Within LC-ωPBE-D3(BJ)/SMD//B3LYP-D4, Si–N bond cleavage by aqueous OH⁻ in the silicon nitride cluster model Si(OH)3-NHSiF3 (microsolvated by 3 extra waters, 1 mol/L etchant, associative route) (remark: this method missed its lab check; a lower path may exist; ωB97M-V's Si-N barriers are far below those from measured etch rates) is found to have a Gibbs free energy barrier at 25 °C (largest rise from the reactants or any preceding minimum) of 83.9 kJ mol⁻¹ and a log10 of the reaction rate per bond in 1/s from the Eyring equation at 25 °C with 1 M etchant of -1.9.
Zn(C2H5)F adsorbed on the W(110) surface was studied in r2SCAN+rVV10//rev-vdW-DF2 (remark: the same calculation in rev-vdW-DF2 missed its lab check; an adsorbate has partly split), where its E_ads (negative if bound) equals -2.42 eV and its formation energy taking Zn(s), CH4(g), HF(g) and H2(g) as the reference states equals -0.32 eV.
An O atom (bonded to 2 In and 2 Zn; 3.55 Å from the defect) at interstitial H (charge +1; as a hydroxyl; nearest metals Zn at 2.5 Å, Ga at 2.7 Å, In at 2.8 Å, Zn at 2.9 Å and Zn at 3.0 Å) in amorphous InGaZnO4 of low density (5.53 g/cm³) was studied in HSE06 on r2SCAN geometries (remark: such values missed their lab check; a learned potential made the glass), where its ¹⁷O C_Q equals -1.26 MHz.
The C_Si–O_N pair in beta-silicon nitride (space group P6_3/m) (charge state -1, C1 symmetry) was studied in HSE06 at r2SCAN's lattice, where its average C–N bond length over 3 bonds to the defect C equals 1.512 Å and its average O–Si bond length over 2 bonds to the defect O equals 1.634 Å.
The reaction RuO4 → RuO3* + O* at a full inhibitor layer of methanethiol (bound by MeSH → CH3S* + ½ H2; 6.3 per nm²), less one molecule per cell, on clean Ru(0001) surface (1.57 nm² slab cell, gas phase at 10 Pa) was studied in transition-state theory on rev-vdW-DF2//r2SCAN+rVV10 (remark: not checked against measurements; from a constrained structure, not a true saddle; the inhibitors move aside, over an unknown barrier; with estimated vibrations), where its log10 of the reactive sticking probability at 250 °C equals 0.0.
Hhfac adsorbed on Al-terminated θ-CuAl2(001) (Hhfac: hexafluoroacetylacetone (enol)) was studied in detailed balance with unit sticking on RPBE//rev-vdW-DF2 (remark: the same calculation in rev-vdW-DF2 missed its lab check on binding energies), where its log10 k_des(200 °C) in s⁻¹ equals 4.7, its log10 k_des(300 °C) in s⁻¹ equals 7.2 and its log10 k_des(400 °C) in s⁻¹ equals 9.0.
gaseous CrOF2⁻ (quartet, anion of: difluorooxochromium) was studied in ωB97X-D3(BJ), where its interatomic distance d(Cr-O) equals 1.626 Å, its distance between the central Cr atom and a coordinating F atom equals 1.849 Å, its angle between two Cr–F bonds equals 119 ° and its angle F-Cr-O equals 121 °.
Within HSE06 on r2SCAN geometries, an O atom (bonded to 4 Zn; 2.87 Å from the defect) at interstitial H (charge +1; as a hydroxyl; nearest metals Zn at 2.4 Å, Zn at 2.5 Å, Zn at 2.6 Å, Zn at 2.8 Å and Zn at 2.9 Å) in a-InGaZnO (In:Ga:Zn = 1:3:6) (remark: such values missed their lab check; a learned potential made the glass; includes a lasting rearrangement of the glass) is found to have a ¹⁷O C_Q of 1.69 MHz.
the (11-21) twin plane in WC-type WC was studied in DFT-PBEsol (remark: not checked against measurements), where its interfacial energy of the grain boundary equals 2.684 J m⁻².
Within HSE06 ΔSCF on r2SCAN geometries, the B_C–B_C pair in carbon (space group Fd-3m) (charge 0, atom: C with 4 C at 1.54 to 1.57 Å, 2.4 Å from the defect) (remark: such values missed their lab check) is found to have a change in carbon 1s binding energy from its perfect-crystal value of 0.12 eV.
ordinary Zn–O bond in the vicinity of the interface of amorphous HfO2 on amorphous InGaZn4O7 (1.9 Å into the amorphous InGaZn4O7 from interface 2, total charge 0, reaction: among the atoms of Zn-O + HF, a step that breaks Zn-O, Zn-F, O-Hf, Hf-O and O-H and forms Zn-F, O-Hf, O-H and Hf-O) was studied in HISS (remark: one path at one site in one model; may include a change elsewhere in the stack; not checked against measurements), where its reaction energy, ΔE equals 0.41 eV.
wurtzite AlN doped with 8.33% Gd on the cation sites (film orientation (0001), +3% biaxial strain, Al44Gd4N48 simulation cell, one quasi-random structure) was studied in r2SCAN+rVV10, where its average AIM (Bader) charge of Al equals 2.49 e, its average AIM (Bader) charge of Gd equals 1.90 e and its average AIM (Bader) charge of N equals -2.44 e.
Within CCSD(T)//PBE0-D3(BJ), the gas-phase reaction TiCp(NMe2)3 + SiH4 → TiCpH(NMe2)2 + SiH3(NMe2) (remark: not checked against measurements) is found to have a reaction enthalpy at 298 K of 40.3 kJ mol⁻¹.
Within DFT-r2SCAN, Pca2_1 Hf0.5Zr0.5O2:(Al,Ge) with 6.25% Al and 3.12% Ge on the cation sublattice and 1.56% charge-compensating V_O on the O sublattice (stress-free, single Zr15Hf14Al2GeO63 special quasirandom structure, collective polarization reversal through the Pbcm intermediate with oxygen crossing the cation planes) (remark: the same calculation in r2SCAN+rVV10 missed its lab check; real films switch at far lower fields) is found to have a theoretical intrinsic coercivity from the steepest slope of the polarization-reversal path, forward of 18.4 MV/cm and an ideal coercive field from the steepest point of the switching energy profile, backward of 16.7 MV/cm.
Si vacancy in Zr2Si (space group I4/mcm) was studied in DFT-PBEsol (remark: the same calculation in r2SCAN missed its lab check on diffusion in compounds; a lower path may exist), where its basal-plane migration energy equals 5.70 eV and its activation energy for diffusion in the basal plane (formation + migration), stoichiometric crystal at 300 °C equals 8.14 eV.
P_Al in corundum (aluminum oxide) (charge +2, atom: Al with 6 O at 1.81 to 2.03 Å, 2.7 Å from the defect) was studied in r2SCAN ΔSCF (remark: such values missed their lab check, which had only other elements), where its change in aluminum 2p binding energy from its perfect-crystal value equals 1.00 eV, its initial-state Al 2p binding-energy shift with respect to the pristine crystal equals 0.99 eV and its final-state contribution to the Al 2p core-level shift relative to the perfect crystal equals 0.01 eV.
the gas-phase dissociative electron attachment e⁻ + SnH3Me → SnH2Me + H⁻ was studied in r2SCAN-D4//ωB97X-D3(BJ) (remark: not checked against measurements), where its reaction threshold energy from thermochemistry at 0 K equals 2.44 eV.
Within LAK on r2SCAN geometries, an O atom (bonded to 2 Ga and 1 Zn at 1.84 to 2.06 Å) in amorphous Ga-Zn mixed oxide with a molar Ga-to-Zn ratio of 1:1 (quenched, defect-free, sample ID 1) (remark: such values missed their lab check; a learned potential made the glass) is found to have a ¹⁷O C_Q of 5.39 MHz.
Within rev-vdW-DF2, surface-bound SiBr3Cl on silicon-terminated Mo3Si(110) (remark: this method missed its lab check) is found to have an E_ads (negative if bound) of -0.63 eV and an E_f (vs. HCl(g), SiH4(g), HBr(g), H2(g)) of -3.66 eV.
The etch step *NH + HBr(g) → Br (on 1 Al) + *NH-H (HBr splitting its H-Br bond) on AlN(10-10) surface with one terminal Al-F bond per top-layer Al and one terminal N-H bond per top-layer N (simulation box with 0.93 nm² in-plane area) was studied in HSE06-D3(BJ)//r2SCAN+rVV10 (remark: not checked against measurements), where its binding energy of the reactant to the surface (negative if bound) equals -0.46 eV and its energy change on forming the product from the separated reactants equals 1.57 eV.
Within HSE06 (relaxed in HSE06), O-vacancy defect in amorphous Ga2O3 (remark: a learned potential made the glass; probably too shallow; leaves out levels buried in the valence band) is found to have a σ(occupied KS defect level) over sites, q = 0 of 0.36 eV.
layer-ordered wurtzite AlN with Sc on 33.3% of cation sites, all in every second (0001) cation layer (stress-free Al32Sc16N48 supercell, coherent polarization reversal via the layered hexagonal structure) was studied in DFT (LDA) (remark: the same calculation in r2SCAN+rVV10 missed its lab check; real films switch at far lower fields), where its theoretical intrinsic coercivity from the steepest slope of the polarization-reversal path, forward equals 11.9 MV/cm and its ideal coercive field from the steepest point of the switching energy profile, backward equals 11.8 MV/cm.
Within RPBE//rev-vdW-DF2, the ALD surface step TiBr4* + H* → TiBr3* + HBr* on the Al-terminated γ-TiAl(110) slab (remark: only an estimate, as no saddle converged) is found to have an E_act vs. separately adsorbed reactants of 1.78 eV.
Within scalar-relativistic CCSD(T), an isolated pair of neutral Lu and Os atoms (lowest electronic state found, head-on collision, by centre-of-mass energy) (remark: not checked against measurements; lacks spin-orbit coupling, which matters here; less sure, as one determinant describes the pair poorly) is found to have a distance of closest approach at 1 eV of 1.789 Å and a distance of closest approach at 3 eV of 1.721 Å.